Calculations on Zn₃CdO₄ (P4̄m2) with r2SCAN (remark: doubtful: two programs disagree under PBEsol) yield a c-axis κ_lat at 300 K of 8.613 W m⁻¹ K⁻¹.

With PBEsol, we obtain for AlGa₃In₂As₆ (P3m1) (remark: doubtful) a c-axis κ_lat at 300 K of 9.620 W m⁻¹ K⁻¹.